Simulation summary

Within r2SCAN, K2TaNbO6 (Amm2) is found to have a ΔHf of -2.89 eV per atom.

SrZrO3 (#74) was studied in MS2 (remark: doubtful: it includes the strain energy of another functional's geometry), where its ΔHf equals -3.49 eV per atom. In experiments on SrZrO3 (Pnma), the formation enthalpy is -1767.3 kJ/mol (298 K).

Within PBE+U, SrMn2Ta2O9 (Cmc21) is found to have a ΔHf of -2.86 eV per atom.

GaInY2N4 (#123) was studied in LDA (remark: doubtful: it includes the strain energy of another functional's geometry), where its ΔHf equals -1.03 eV per atom.

Ruddlesden–Popper Li2SrNb2O7 (#139) was studied in LDA, where its ΔHf equals -3.12 eV per atom.

Ag3Fe (#225) was studied in MACE-MPA-0 (machine-learned potential), where its ΔHf equals 0.35 eV per atom.

Au2SbAsO8 (#5) was studied in PBE (remark: doubtful), where its ΔHf equals -0.64 eV per atom.

CdZnO2 (Pmn21) was studied in PBE, where its ΔHf equals -1.19 eV per atom.